First-principles data

[MACE-MPA-0 (machine-learned potential)] ordered Mg₀.₄Cd₀.₆Se₀.₂Te₀.₈ in R3m, (11-20) face, 6.8 Å film: surface energy = 0.24 J/m2
[GGA-PBEsol] Ga₆RhY₂ in P-3, neutral Rh_Y defect, 27-atom cell, from the pure elements: formation energy = 1.97 eV
[HSE] AlNaSe₂ in I4/mcm, (100) face, 11.3 Å film: ionization energy = 6.73 eV
[AM05] SnAg₃ in I4/mmm, Cd_Ag defect (site 1 of 2), 1 in 24 (remark: doubtful: it includes the strain energy of another functional's geometry): substitution energy = 0.22 eV
[N12] ZnHf₂ in I4/mmm, Ta_Hf defect, 1 in 18: substitution energy = 0.69 eV
[TM] Au₄FBr₃ in Cmm2, neutral V_Au defect (next to 1 F), 32-atom cell, from the pure elements (remark: doubtful: it includes the strain energy of another functional's geometry): formation energy = -0.16 eV
[rev-vdW-DF2] SnPdSe₄, 2D form: ionization energy = 5.69 eV
[MACE-MPA-0 (machine-learned potential)] Cu₄Hf₃Si₂ in P-62m: volume = 15.2 Å³/atom
[LDA] Al₉Ni₂Ba in P6/mmm, Zn_Al defect (2-fold site), 1 in 18: density of states within about 0.4 eV of the Fermi level = 0.316 states/eV per atom
[r²SCAN+SOC] La8AgGa2 in C2/m, (100) surface, 18.1 Å film (remark: doubtful: it includes the strain energy of another functional's geometry): surface energy = 0.91 J/m2
[r²SCAN] Al₂ScY₃N₆ in C2/m: formation energy = -1.58 eV/atom
[GGA-PBEsol] Zn₁₇BeTe₁₈ in R3m: theoretical widest gap near the Fermi level = 1.381 eV, theoretical gap between filled and empty levels = 1.381 eV